When SmFeSi [#129] is calculated with DFT (PBEsol), the cell volume per atom is 18 Å^3/atom. We ran MACE-MPA-0 (machine-learned potential) on UFe2P2 [P4/nmm] (+0.5% biaxial strain in the (001) plane) and found that its cell volume per atom is 13 Å^3/atom.